First-principles data

With r²SCAN, we obtain for scandium arsenate [P2/c] a static dielectric constant of 18.3.

With SOGGA, we obtain for SnMgTe2 [R-3m] (at 2 GPa) a volume of 27.1 Å^3/atom.

With GGA-PBEsol, we obtain for BiLa3O6 [R-3] a mean electronic dielectric constant ε_∞ of 4.880, an isotropically averaged refractive index n(λ → ∞) of 2.209 and a Δn (n_e − n_o) of -0.058.

Calculations on WTa4 [R-3m] with AM05 yield an electronic DOS in a window of about ±0.2 eV centered on the Fermi energy of 1.087 states/eV per atom.